Simulation summary

Q: What does r²SCAN give for Ti<sub>5</sub>NbIn<sub>2</sub> (I4/mmm)?
A: The plasma frequency is 2.57 eV, the rms Fermi velocity is 2.43 ×10⁵ m/s, the resistivity times mean free path is 20.8 ×10⁻¹⁶ Ω m², the lowest plasma frequency is 1.33 eV, the highest plasma frequency is 3.00 eV and the resistivity times mean free path along best axis is 15.4 ×10⁻¹⁶ Ω m².